Calculated properties

Task: estimate the MACE-MPA-0 (machine-learned potential) result for Co3Ni2Si10 in R-3m, No. 166.
Answer: ΔH_f -0.44 eV/atom

Task: estimate the revPBE result for mawbyite (As2Fe2H2O10Pb) (remark: doubtful: it includes the strain energy of another functional's geometry).
Answer: ΔH_f -1.04 eV/atom

Q: What does LDA give for AlScO3 in P3m1 (remark: doubtful: it includes the strain energy of another functional's geometry)?
A: The ΔH_f is -3.46 eV/atom.

Task: estimate the r2SCAN result for HfMoO8V2 in P2, No. 3 (remark: doubtful: it includes the strain energy of another functional's geometry).
Answer: ΔH_f -2.75 eV/atom